Calculated properties

| formula | case | functional | remark | result |
|---|---|---|---|---|
| the reaction cyclo[C(CH3)CH2CH2CH2CH]* → cyclo[C(CH3)CH2CH2CHCH]* + H* on Pt(111) | - | rev-vdW-DF2 | - | C-H distance in the transition state (breaking bond) 1.50 Å; magnitude of the transition state's imaginary frequency (rigid slab) 774 cm-1; net Bader charge on the adsorbate in the transition state 0.24 e; zero-point correction to the forward barrier -0.15 eV |
| the reaction Ru(hfac)2(CO)2* → Ru(CF3C(O)CC(CF3)O)(hfac)(CO)2* + H* on Ru(0001) | hfac: hexafluoroacetylacetonate | rev-vdW-DF2 | - | C-H distance in the transition state (breaking bond) 1.62 Å; magnitude of the transition state's imaginary frequency (rigid slab) 985 cm-1; net Bader charge on the adsorbate in the transition state -1.99 e; zero-point correction to the forward barrier -0.19 eV |
| C2H4* dissociation to CH2CH* + H* at the (111) surface of molybdenum | - | rev-vdW-DF2 | - | C-H distance in the transition state (breaking bond) 1.54 Å; magnitude of the transition state's imaginary frequency (rigid slab) 725 cm-1; net Bader charge on the adsorbate in the transition state -0.99 e; zero-point correction to the forward barrier -0.14 eV |
| dissociation of adsorbed CH3NH into adsorbed CH2NH and H on the Al/Rh-terminated RhAl(110) surface | - | rev-vdW-DF2 | - | C-H distance in the transition state (breaking bond) 1.60 Å; magnitude of the transition state's imaginary frequency (rigid slab) 812 cm-1; net Bader charge on the adsorbate in the transition state -0.69 e; zero-point correction to the forward barrier -0.15 eV |
| the reaction CH3NH2* → CH2NH2* + H* on Hf/N-terminated HfN(100) | - | rev-vdW-DF2 | the program warned about an electronic state | C-H distance in the transition state (breaking bond) 1.58 Å; magnitude of the transition state's imaginary frequency (rigid slab) 1149 cm-1; net Bader charge on the adsorbate in the transition state -0.59 e; zero-point correction to the forward barrier -0.19 eV |
| CHNH2_ads → CNH2_ads + H_ads step on the Ru/Si-terminated surface of CsCl-type RuSi(110) | - | rev-vdW-DF2 | - | C-H distance in the transition state (breaking bond) 1.53 Å; magnitude of the transition state's imaginary frequency (rigid slab) 743 cm-1; net Bader charge on the adsorbate in the transition state -0.82 e; zero-point correction to the forward barrier -0.12 eV |
| the reaction CH3CH(CH3)OH* → CH3C(CH3)OH* + H* on Ir(111) precovered with 11.6 F per nm² | 1.03 nm² cell | rev-vdW-DF2 | the barrier may be too low, as DFT didn't follow the whole path | C-H distance in the transition state (breaking bond) 1.62 Å; magnitude of the transition state's imaginary frequency (rigid slab) 538 cm-1; net Bader charge on the adsorbate in the transition state 0.65 e; zero-point correction to the forward barrier -0.17 eV |
| dissociation of adsorbed C2H4 into adsorbed CH2CH and H on the Al/Ni-terminated NiAl(110) surface | - | rev-vdW-DF2 | - | C-H distance in the transition state (breaking bond) 1.80 Å; magnitude of the transition state's imaginary frequency (rigid slab) 706 cm-1; net Bader charge on the adsorbate in the transition state -0.77 e; zero-point correction to the forward barrier -0.18 eV |
| dissociation of adsorbed HCO into adsorbed CO and H on the Co/Si-terminated CoSi2(110) surface | - | rev-vdW-DF2 | the saddle is mainly another motion than the bond's breaking | C-H distance in the transition state (breaking bond) 1.13 Å; magnitude of the transition state's imaginary frequency (rigid slab) 129 cm-1; net Bader charge on the adsorbate in the transition state -0.37 e; zero-point correction to the forward barrier -0.07 eV |
| the reaction CH2C(O)CHCO* + O* → CHC(O)CHCO* + OH* on Co(0001) | - | rev-vdW-DF2 | - | C-H distance in the transition state (breaking bond) 1.59 Å; H-O distance in the transition state (forming bond) 1.26 Å; magnitude of the transition state's imaginary frequency (rigid slab) 1618 cm-1; net Bader charge on the adsorbate in the transition state -2.20 e; zero-point correction to the forward barrier -0.17 eV |
| Ni(111) surface reaction Cp + O → cyclo[CCHCHCHCH] + OH (all species adsorbed) | - | rev-vdW-DF2 | - | C-H distance in the transition state (breaking bond) 1.52 Å; H-O distance in the transition state (forming bond) 1.18 Å; magnitude of the transition state's imaginary frequency (rigid slab) 1315 cm-1; net Bader charge on the adsorbate in the transition state -1.10 e; zero-point correction to the forward barrier -0.16 eV |
| reaction Mo((CH3)3CN)2(N(CH3)2)2* → Mo(CH3C(CH2)(CH3)N)((CH3)3CN)(N(CH3)2)2* + H* on Si-terminated tetragonal MoSi2(112) | - | rev-vdW-DF2 | - | C-H distance in the transition state (breaking bond) 1.52 Å; magnitude of the transition state's imaginary frequency (rigid slab) 1358 cm-1; net Bader charge on the adsorbate in the transition state -1.00 e; zero-point correction to the forward barrier -0.16 eV |
| elementary step CH3CHCH2* → CH2CHCH2* + H* on the Ni-terminated (100) surface of δ-Ni2Si (axes b < a < c) | - | rev-vdW-DF2 | - | C-H distance in the transition state (breaking bond) 1.58 Å; magnitude of the transition state's imaginary frequency (rigid slab) 887 cm-1; net Bader charge on the adsorbate in the transition state -0.19 e; zero-point correction to the forward barrier -0.16 eV |
| dissociation of adsorbed CH2NH2 into adsorbed CHNH2 and H on the Ni/Si-terminated NiSi(111) surface | - | rev-vdW-DF2 | - | C-H distance in the transition state (breaking bond) 1.94 Å; magnitude of the transition state's imaginary frequency (rigid slab) 192 cm-1; net Bader charge on the adsorbate in the transition state -0.80 e; zero-point correction to the forward barrier -0.19 eV |
| surface decomposition of CHCHCHCHCH* to CHCHCCHCH* + H* on the Si termination of NiSi2(111) | - | rev-vdW-DF2 | - | C-H distance in the transition state (breaking bond) 1.62 Å; magnitude of the transition state's imaginary frequency (rigid slab) 709 cm-1; net Bader charge on the adsorbate in the transition state -2.29 e; zero-point correction to the forward barrier -0.20 eV |
| dissociation of adsorbed CH2CHCC into adsorbed CHCHCC and an adsorbed H atom on Si-terminated PtSi(011) (axes b < a < c) | - | rev-vdW-DF2 | - | C-H distance in the transition state (breaking bond) 1.56 Å; magnitude of the transition state's imaginary frequency (rigid slab) 1027 cm-1; net Bader charge on the adsorbate in the transition state -1.45 e; zero-point correction to the forward barrier -0.18 eV |
| Rh(C2H5)Cl2* dissociation to Rh(C2H4)Cl2* + H* at the (111) surface of rhodium | - | rev-vdW-DF2 | - | C-H distance in the transition state (breaking bond) 1.52 Å; magnitude of the transition state's imaginary frequency (rigid slab) 928 cm-1; net Bader charge on the adsorbate in the transition state -0.51 e; zero-point correction to the forward barrier -0.17 eV |
| dissociation of adsorbed CH3CHCHC into adsorbed CH2CHCHC and H on the Co/Si-terminated CoSi(100) surface | - | rev-vdW-DF2 | - | C-H distance in the transition state (breaking bond) 1.78 Å; magnitude of the transition state's imaginary frequency (rigid slab) 286 cm-1; net Bader charge on the adsorbate in the transition state -1.64 e; zero-point correction to the forward barrier -0.13 eV |
| the reaction CH3C(CH)NC(CH3)NC(CH2)CH2* + O* → CH3C(C)NC(CH3)NC(CH2)CH2* + OH* on Cu(111) | - | rev-vdW-DF2 | - | C-H distance in the transition state (breaking bond) 1.46 Å; H-O distance in the transition state (forming bond) 1.25 Å; magnitude of the transition state's imaginary frequency (rigid slab) 1630 cm-1; net Bader charge on the adsorbate in the transition state -1.77 e; zero-point correction to the forward barrier -0.17 eV |
| loss of one H atom from surface-bound Ti(CH3CH(CH2)CH3)F3 yielding Ti(CH3C(CH2)CH3)F3 and H adsorbates on aluminum-terminated Al3Ti(110) | - | rev-vdW-DF2 | the barrier may be too low, as DFT didn't follow the whole path | C-H distance in the transition state (breaking bond) 1.46 Å; magnitude of the transition state's imaginary frequency (rigid slab) 469 cm-1; net Bader charge on the adsorbate in the transition state -1.58 e; zero-point correction to the forward barrier -0.13 eV |
| surface decomposition of CH2CC* to CHCC* + H* on the Si termination of TaSi2(10-12) | - | rev-vdW-DF2 | - | C-H distance in the transition state (breaking bond) 1.64 Å; magnitude of the transition state's imaginary frequency (rigid slab) 975 cm-1; net Bader charge on the adsorbate in the transition state -2.99 e; zero-point correction to the forward barrier -0.14 eV |
| surface decomposition of CHC* to C2* + H* on the Si termination of Mo3Si(110) | - | rev-vdW-DF2 | - | C-H distance in the transition state (breaking bond) 1.53 Å; magnitude of the transition state's imaginary frequency (rigid slab) 885 cm-1; net Bader charge on the adsorbate in the transition state -2.13 e; zero-point correction to the forward barrier -0.13 eV |
| splitting of adsorbed CH3CH2CH2 into adsorbed CH3CH2CH and one hydrogen adatom on the silicon-terminated (210) face of TiSi (axis lengths b < c < a) | - | rev-vdW-DF2 | the barrier may be too low, as DFT didn't follow the whole path | C-H distance in the transition state (breaking bond) 1.62 Å; magnitude of the transition state's imaginary frequency (rigid slab) 605 cm-1; net Bader charge on the adsorbate in the transition state -1.28 e; zero-point correction to the forward barrier -0.15 eV |
| reaction cyclo[CH2CH2CH2CHCHCH]* → chd* + H* on Si-terminated tetragonal WSi2(112) | chd: 1,3-cyclohexadiene | rev-vdW-DF2 | the barrier may be too low, as DFT didn't follow the whole path | C-H distance in the transition state (breaking bond) 1.82 Å; magnitude of the transition state's imaginary frequency (rigid slab) 370 cm-1; net Bader charge on the adsorbate in the transition state -0.86 e; zero-point correction to the forward barrier -0.17 eV |